formula & space group & method & remark & formation enthalpy [eV per atom] \\
\hline
Heusler AlNi$_{2}$V & - & HSE06 & - & -0.40 \\
AlN$_{6}$Sc$_{4}$Y & #38 & PET-OMat-S (machine-learned potential) & - & -1.70 \\
Hf$_{2}$OS & #194 & revTPSS & - & -1.81 \\
CuGeHf$_{2}$ & #123 & rSCAN & doubtful: it includes the strain energy of another functional's geometry & -0.32 \\
BeO$_{3}$Zn$_{2}$ & #44 & r²SCAN & - & -2.02 \\
Al$_{5}$Rh$_{3}$Ru$_{2}$ & #123 & r²SCAN & - & -1.03 \\
TiNbWAl & P4mm & PBEsol & - & -0.23 \\
Li$_6$YLuSb$_4$ & C2/m & r2SCAN+D3(BJ) & - & -0.97 \\
Ag$_{3}$Pt & #221 & rev-vdW-DF2 & - & 0.02 \\
ordered Sc$_{0.5}$In$_{0.5}$N & #10 & r²SCAN & - & -1.05 \\
Ag$_{2}$HgSSiTe$_{3}$ & #8 & r²SCAN & - & -0.21 \\
GaIr$_{7}$ & #225 & HSE06 & - & -0.14 \\
B3AlN3As & Cm & r²SCAN & - & -0.64 \\
CrSe$_{4}$Te$_{2}$W$_{2}$ & #156 & r²SCAN & not the ground state; doubtful: it includes the strain energy of another functional's geometry & -0.39 \\
InNa$_{5}$O$_{4}$ & #10 & PBEsol & - & -1.31 \\
SbTiZn & #129 & r²SCAN & - & -0.17 \\